First-principles data

| crystal | method | remark | thermodynamic threshold energy at 0 K [eV] |
|---|---|---|---|
| the gas-phase ion-pair formation e⁻ + MnCp(CO)(NH3) → Mn(CO)(NH3)⁺ + Cp⁻ + e⁻ | r2SCAN-D4//ωB97X-D3(BJ) | not checked against measurements; a ground state's spin is unsure | 7.40 |
| gas-phase dissociative electron attachment e⁻ + Ti(tBu)(OMe)3 → Ti(tBu)(OMe)2⁻ (rearranged) + OCH3 | PBE0-D3(BJ)//ωB97X-D3(BJ) | not checked against measurements; a ground state's spin is unsure | 3.99 |